Computed values

Calculations on NiCl adsorbed at 13.4 Si nm⁻² precoverage on the Ni-terminated δ-Ni2Si(100) surface (axes b<a<c) (slab cell with a surface area of 1.05 nm²) with rev-vdW-DF2 yield a shortest Ni–Si bond length between adsorbate and surface of 2.22 angstrom and a nickel–chlorine bond length in the adsorbate of 2.10 angstrom. Calculations on a Si vacancy near the interface of SiO2 on Si0.75Ge0.25(110) strained to Si (2.6 Å into the Si0.75Ge0.25 from interface 2, at a site bonded to 2 Ge + 2 Si) with hybrid DFT (HSE06) (remark: one site in one model; includes a wider rearrangement of the stack; this method missed its lab check) yield a defect effective U parameter centered on charge state -1 of 0.33 eV.